Calculated properties

Crystal	System	Theory	Remark	Result
O vacancy plus S close to the interface between monoclinic-phase HfO2(001) and amorphous SiO2	defect depth 0.2 Å from interface 1, host m-HfO2	r²SCAN	one site in one model; the defect moves or rebonds away from this site; includes a wider rearrangement of the stack; the same calculation in HSE06 missed its lab check	transition level above valence band of monoclinic HfO2 (+2/0) 1.64 eV
short-circuited Mo(110)/wurtzite Al0.67Sc0.33N(0001)/Mo(110) capacitor	8 cation planes thick, ordered alloy with zigzag chains of the rarer cation, bcc Mo strained to fit the film, abrupt single-domain model, with 1/3 N added for each outermost cation at its top interface, polarized toward the top interface, at the interface that the polarization points away from	r²SCAN+rVV10	not checked against measurements	areal density of contacts from the film's N to the electrode's Mo 19.3 per nm²; shortest length of contacts from the film's N to the electrode's Mo 2.07 Å; mean length of contacts from the film's N to the electrode's Mo 2.33 Å; areal density of contacts from the film's Al to the electrode's Mo 13.3 per nm²; shortest length of contacts from the film's Al to the electrode's Mo 2.66 Å; mean length of contacts from the film's Al to the electrode's Mo 2.92 Å
substrate-free HfO2 film with a thickness of 6 cation layers, cut parallel to the (011) plane of the polar Pca21 crystal	polarization along the c axis, (1×2) surface cell, 1 O²⁻ added to the positive side and 1 removed from the negative side per 74 Å²	PBEsol on r²SCAN+rVV10 geometries	not checked against measurements; the bare film is only metastable	energy change from the bare film (per pair of charges put on the faces, negative if favorable) -2.168 eV
Zn2SnO4 (P4122) with 6.25% of the Zn sites occupied by Hf (1.5×10²¹ cm⁻³)	neutral dopant in a periodic supercell, site coordinated by 6 O, undoped r2SCAN lattice parameters, site symmetry 2, without SOC	TASK on r²SCAN geometries	not checked against measurements; another form is close in energy, and other methods may prefer it	mean energy of the Hf d level in the conduction band (above the valence band edge) 6.25 eV; bottom of the Hf d level in the conduction band (above the valence band edge) 5.43 eV; top of the Hf d level in the conduction band (above the valence band edge) 6.83 eV; filling of the Hf d level in the conduction band 0.0 %; share on Hf of the Hf d level in the conduction band 37 %
bare, unpassivated (110) GaAs	O atom (bonded to O, and to As of the surface) of intact adsorbed O3, 0.74 nm⁻² coverage	HSE06 ΔSCF on r²SCAN+rVV10 geometries	its lab check passed, but had no case like this; at best metastable, as a reacted form is lower; a bond of the surface opens; less sure, as electrons probably drifted into a level that the hole pulls down	core-level O 1s binding energy (from the vacuum level of the adsorbate-free surface, calibrated to one measured line) 537.14 eV
anatase cell of 16 TiO2 units with 3 P and 1 Li occupying Ti positions	most stable arrangement identified, P1 cell fully relaxed at 0 GPa, ideal anatase axis convention with a ≤ b	LDA	not checked against measurements	lattice constant a 3.716 Å; lattice constant b 3.764 Å; lattice constant c 9.818 Å; volume per formula unit 34.29 Å³; largest deviation of a cell angle from 90° 2.9 degrees
migration of atomic oxygen out toward the stepped (10-15) face of ruthenium	O overlayer of areal density 14.8 nm⁻² (15 atoms per cell), most weakly held atom rising from its optimal site 2.15 to 4.3 Å beneath the surface to its optimal site no more than 2.15 Å beneath it, remainder left adsorbed	rev-vdW-DF2 + harmonic transition-state theory	not checked against measurements	log10 of the rate constant in s⁻¹ (200 °C) -2.3; log10 of the rate constant in s⁻¹ (300 °C) 0.4; log10 of the rate constant in s⁻¹ (400 °C) 2.3
am-Al2O3 with a surface F concentration of 7.2 at./nm²	F atom (bonded to 2 Al of the surface; F-surface Al 1.90 to 1.91 Å) of reacted F2 (split into 2 × F (on Al)), 0.90 nm⁻² coverage	PBEsol ΔSCF on r²SCAN+rVV10 geometries	its lab check passed, but had no case like this; one small patch, and a learned potential made the glass; the surface is metastable, as it has a lower form; other products may be lower	core-level F 1s binding energy (from the vacuum level of the adsorbate-free surface, calibrated to one measured line) 691.62 eV
amorphous-phase Ga2O3	Ga atom (neighbours O at 1.83, 1.85, 1.85 and 1.88 Å; nearest metal Ga at 2.82 Å; 5.21 Å from the defect) at an O vacancy holding one H (charge 0; as H on metal; the missing O was bonded to 3 Ga; nearest metals Ga at 1.8 Å, Ga at 2.3 Å, Ga at 2.8 Å, Ga at 3.1 Å and Ga at 3.6 Å)	LAK on r²SCAN geometries	not checked against measurements; a learned potential made the glass; the isotropic part lacks core polarization; this form is never the stable one in HSE06	isotropic ⁶⁹Ga hyperfine coupling 31.2 MHz; principal ⁶⁹Ga hyperfine value (smallest in size) 27.7 MHz; principal ⁶⁹Ga hyperfine value (middle in size) 28.0 MHz; principal ⁶⁹Ga hyperfine value (largest in size) 37.9 MHz
a-InGaO (In:Ga = 2:1)	O atom (bonded to 1 In and 3 Ga at 1.95 to 2.38 Å), defect-free, melt-quenched sample 8	r²SCAN with semicore states	such values missed their lab check; a learned potential made the glass	quadrupole coupling C_Q of ¹⁷O -2.20 MHz
Co at the coincidence boundary between Cu (111) and hexagonal wurtzite AlN (0001) terminated by Al	solute coverage 1 atom per 0.72 nm², 13:9 coincidence cell, 13.9° rotation, AlN strained -2.2% and -2.2%	PBEsol	the same calculation in r2SCAN missed its lab check; an idealized interface, with no sites tried inside the AlN; the host has moments that may be an artifact; the conductor would break within itself first; includes a transfer of charge that parted faces wouldn't have	Rice-Wang change in the work of separation per solute atom (negative if embrittling) (solute on the AlN fracture surface) 0.63 eV
polar orthorhombic Hf0.5Zr0.5O2(111) thin film (space group Pca2_1) with iridium (111) top and bottom electrodes shorted together	6 cation planes thick, ordered alloy, fcc Ir strained to fit the film, abrupt single-domain model, polarization counted from cubic fluorite, with 1/2 O removed and 1/2 N added for each outermost cation at its top interface, polarized away from the top interface	PBEsol on r²SCAN+rVV10 geometries	not checked against measurements	shift of the top interface's electron barrier from the stoichiometric interface's -0.13 eV